Simulation summary

| crystal | system | method | remark | ⁶⁷Zn quadrupole coupling constant (C_Q) [MHz] |
|---|---|---|---|---|
| amorphous InGaZnO4 of low density (5.24 g/cm³) | Zn atom (bonded to 4 O at 1.96 to 2.12 Å), defect-free, quenched sample 6 | r2SCAN with semicore states | such values missed their lab check; a learned potential made the glass | 10.2 |